DFT results

- interstitial oxygen at the asymmetric 35.4° Σ27 grain boundary (1 -4 1)/(-11 -4 5) in face-centred cubic rhodium, number 46 of 146 candidate sites, most stable first, ranked by a machine-learned force field, solute areal density 1.09 nm⁻²: r2SCAN meta-GGA nearest-neighbor O-Rh distance (shortest) 1.98 Å, net atomic charge of the O solute from Bader analysis -0.88 e, atomic volume of the O solute (Voronoi) 10.8 Å^3